Calculated properties

Crystal  System  Theory  Remark  Result
an O vacancy in amorphous In-Zn oxide (In:Zn = 5:1)  174-atom sample no. 5, Fermi level at the conduction band minimum, against ½O2  DD-PBE0  a learned potential made the glass; not checked against measurements  site-minimum formation energy, charge 0 2.21 eV
the transition state of the gas-phase ligand exchange HfF4 + SiH2Cl2 → HfHF3 + SiHCl2F  singlet path, step 2 of 2  ωB97X-D3(BJ)  -  distance between the Hf and F atoms whose bond is broken in the reaction 2.41 angstrom; hafnium-fluorine bond order from Mayer analysis for the bond that the reaction breaks 0.17; distance between the Si and H atoms whose bond is broken in the reaction 2.35 angstrom; silicon-hydrogen bond order from Mayer analysis for the bond that the reaction breaks 0.11; Hf–H distance (bond formed in the reaction) 1.88 angstrom; Mayer bond order for the hafnium–hydrogen bond established in the course of the reaction 0.84
Si(OEt)4 adsorbed on fluorinated monoclinic ZrO2(-111), with 18.0 F per nm²  coverage 0.75 per nm², intact  ωB97M-V//r²SCAN+rVV10  not checked against measurements; the surface is metastable, as it has a lower form; a bond of the surface opens  adsorption energy, defined as E(adsorbate/surface) − E(surface) − E(free adsorbate) -1.69 eV
tausonite (SrTiO3)  B_O center, in the growth that favours it most, with chemical potentials relative to the elements of -0.77 eV for B and -4.62 eV for O  r²SCAN with HSE06 band edges  an unsure finite-size correction; not checked against measurements  formation energy at the VBM for charge state +5 -13.11 eV; formation energy (EF = Eg/2) -4.79 eV